Calculated properties

r²SCAN+rVV10 gives CsCOF3 [P21/c] a rigidity modulus of 4 GPa and a Young's modulus of 12 GPa.

r²SCAN+rVV10 predicts that CdIn₃AsTe₄ [P1, #1] has a rigidity modulus of 17 GPa and a Young's modulus of 44 GPa.